| Crystal | Symmetry | Functional | Result |
|---|---|---|---|
| Rb₂Mn₂USe₆ | C2/m | r²SCAN+rVV10 | magnetization 0.37 T; spin polarization P at the Fermi energy 100 % |
| CaNbGe₃ | P6₃/mmc | DFT-r2SCAN | avg. Bader charge (Ca) 1.42 e; avg. Bader charge (Nb) 0.89 e; avg. Bader charge (Ge) -0.77 e |
| Ca₂Pd₃AuAl₄ | P4̄m2 | DFT-r2SCAN | σ_abs/V for a small spherical nanoparticle in water at λ = 400–700 nm 33 μm²/μm³; σ_abs/V for a small spherical nanoparticle in water at λ = 700–1350 nm 2.9 μm²/μm³ |
| Ti2Ta3W | P-1 | DFT-r2SCAN | formation energy from the elements 0.0 eV per atom |